DFT results

Within MACE-MPA-0 (machine-learned potential), the (001) facet of cubic thallous chloride [Fm-3m] (9.5 Å slab) is found to have an E_surf of 0.1 J/m².
Within DFT (r2SCAN), Rb2NaMnH6 [P-3m1] is found to have a V/N of 17 Å^3/atom.
A Sc_In center in Bi2Te3-type diindium tritelluride (site fraction 1/14) was studied in DFT (r2SCAN) (remark: doubtful: it includes the strain energy of another functional's geometry), where its substitutional energy equals -2.4 eV.
Within AM05, orthorhombic NiHfP [Pnma] is found to have a D(E) averaged from about 0.4 eV below to about 0.4 eV above EF of 0.495 states/eV per atom.